DFT results

ScWO4 (space group C2/m, monoclinic) | r²SCANh | site magnetic moment (max.) 0.29 Bohr magnetons | saturation magnetization 0.00 T
Sr2CrWO6 (space group C2/m, monoclinic) | r²SCAN+U | site magnetic moment (max.) 2.34 Bohr magnetons | saturation magnetization 0.00 T | ferromagnetic stabilization energy relative to the lowest competing magnetic order -90 meV per magnetic atom